[PBEsol] α-cristobalite SiO2(101) with 4.9 single silanols per nm², band of the O-H stretch of OH bonded to Si (one mode per cell) at the reacting site after the step O-H* + SiMe3(OMe) → O-SiMe2(OMe)* + CH4, 1.6 nm² cell (remark: the product may have lower forms): mean length of the bonds involved in the stretch = 0.977 Å